DFT results

Ag$_2$SiSe$_3$ (#14), neutral Ag monovacancy by r2SCAN meta-GGA → change in net magnetic moment per vacancy 0.00 μB
ScBO$_3$ (#15) by r2SCAN meta-GGA → shear elastic modulus 111 GPa, E-modulus 280 GPa
NbPt$_2$Cu (#59) by r2SCAN meta-GGA → net spin moment 0.0 μ_B/atom
MnCo$_6$Al$_5$ (#65), (131)-oriented surface by r2SCAN meta-GGA → E$_{vac}$ − E$_F$ 4.3 eV
LaPd$_2$GaSi (#129), (112)-oriented surface by r2SCAN meta-GGA → surface energy 1.1 J m-2
Nb$_2$NiAs (#11), (100)-oriented surface by RPBE → DFT-RPBE adsorption energy E$_{ad}$ of molecularly adsorbed H$_2$O -0.37 eV
Hf15ZrC8N8 (P1) by r2SCAN meta-GGA → compression modulus 263 GPa
Pb2Ti3O8 (C2/m) by QSGW → minimum direct band gap (QSGW) 3.88 eV
In$_{24}$CrSi$_{23}$O$_{72}$ (#5) by r2SCAN meta-GGA (remark: the magnetic order is undecided) → largest local moment 1.63 μB, magnetic polarization J 0.01 T
ScTi$_3$C$_4$ (#221) by r2SCAN meta-GGA → net spin moment 0.0 μ_B/atom
Mo$_2$O(PO$_4$)$_2$ (#62) by r2SCAN+U → enthalpy of formation -2.2 eV/atom
Pb$_2$TmSbO$_6$ (#15) by r2SCANh → enthalpy of formation -2.1 eV/atom
CoAl$_{15}$Sn$_8$O$_{32}$ (#1) by r2SCAN meta-GGA → compression modulus 62 GPa
Ca2AlGe2 (Ibam) by r2SCAN meta-GGA → compression modulus 49 GPa
Ta3N5 (Cmcm) by r2SCAN meta-GGA → theoretical minimum direct band gap 1.84 eV
Sn$_5$Te$_6$ (#166), (0001)-oriented surface by the study of adsorption in HSE06 (starting from r2SCAN's structures) → adsorption energy E$_{ads}$ of H at the HSE06 level 0.57 eV